| compound | system | method | remark | result |
|---|---|---|---|---|
| an extra O atom in amorphous Ru72B28 | in one cell, at the most stable site, with nearby atoms Ru 2.02, Ru 2.06, Ru 2.08, Ru 2.24 Å away, without zero-point energy | r2SCAN | not checked against measurements; a most stable site has a host atom moved to another place, and a lower one may have been missed; a learned potential made the glass | energy change per atom on dissolving from triplet O2 gas into the most stable site -0.97 eV |
| cubic ZnS (F-43m) with I on 1.56% of the S sites (4.0×10²⁰ cm⁻³) | periodic array of neutral dopants, at the undoped r2SCAN lattice, no spin-orbit coupling | LAK on r2SCAN geometries | the same calculation in HSE06 missed its lab check | computed electron-induced band gap change in the pristine host (jellium model, equal carrier density) -0.001 eV; optical gap widening in a charged cell of the undoped host with as many extra electrons and a uniform positive background 0.741 eV; m*_opt (undoped host + jellium, same electron concentration) 0.375 m0; unscreened free-carrier plasma energy of the undoped crystal with as many electrons and a uniform neutralising background 1.21 eV |
| pristine GaAs(110) surface with −3.0% strain applied in the surface plane | reaction PH3(g) → PH2* + H* (dissociative adsorption; PH2 goes to the Ga atom and H to the As atom) at two bonded surface atoms (bare Ga and bare As), surface cell area 1.27 nm² | transition-state theory on ωB97M-V//r2SCAN+rVV10 | r2SCAN+rVV10 missed its lab check on barriers | log10 of the rate in s⁻¹ per unoccupied site for gas-phase reactant at 1 Torr crossing the barrier at 400 °C -5.3; log10 of the rate in s⁻¹ per unoccupied site for gas-phase reactant at 1 Torr crossing the barrier at 550 °C -3.8; log10 of the rate in s⁻¹ per unoccupied site for gas-phase reactant at 1 Torr crossing the barrier at 700 °C -2.8; log₁₀ of the first-order rate constant for reaction from the adsorbed state, in s⁻¹, at 400 °C -0.1; log₁₀ of the first-order rate constant for reaction from the adsorbed state, in s⁻¹, at 550 °C 2.2; log₁₀ of the first-order rate constant for reaction from the adsorbed state, in s⁻¹, at 700 °C 3.8 |
| amorphous GaZnO_x (Ga/Zn = 1/1) | Ga atom (bonded to 4 O at 1.82 to 1.88 Å) (the highest in coupling of 3 such), no defects, quench #5 | HSE06 on r2SCAN geometries | such values missed their lab check; a learned potential made the glass | ⁷¹Ga quadrupole coupling constant (C_Q) 9.7 MHz |
| amorphous GaZnO_x (Ga/Zn = 5/1) | Ga atom (bonded to 4 O; to 5 O without the defect; 3.14 Å from the defect) at interstitial H (charge +1; as a hydroxyl; nearest metals Ga at 2.4 Å, Ga at 2.5 Å, Ga at 2.7 Å, Ga at 3.1 Å and Ga at 3.4 Å) | r2SCAN | such values missed their lab check; a learned potential made the glass; includes a lasting rearrangement of the glass | ⁷¹Ga quadrupole coupling constant (C_Q) 33.4 MHz; EFG tensor asymmetry 0.30 |
| single Mn adatom on clean GaN(10-10) | - | transition-state theory on r2SCAN+rVV10 | this method missed its lab check on barriers; the adatom is metastable, as it's lower once it enters or rearranges the surface; the prefactor is assumed, and may be tenfold off | jump rate per path in the next-easiest direction after the easiest at 25 °C 6.2e-13 s⁻¹ |
| the reaction SiH3N(CH3)2* → N(CH3)2* + SiH3* on Ni/Si-terminated NiSi(111) precovered with 1.7 CH2CHCH2 per nm² | 1.16 nm² cell | RPBE//rev-vdW-DF2 | an adsorbed state may be short-lived; the reactant is unbound in this method, so this means little | barrier height from the adsorbed reactant to the transition state 0.18 eV |
| tetragonal germanium oxide | manganese-on-germanium substitution, charge 0, spin 3/2, about D2h symmetry, nucleus: Mn with 6 O at 1.88 to 1.91 Å, part of the defect and with the most spin | HSE06 | - | spin-up minus spin-down electron count in the atom's Voronoi cell 2.928 electrons; atomic s spin population ρ_s (PAW sphere) 0.016 electrons; p-orbital spin population in the atom's PAW sphere 0.030 electrons; atomic d spin population ρ_d (PAW sphere) 2.895 electrons |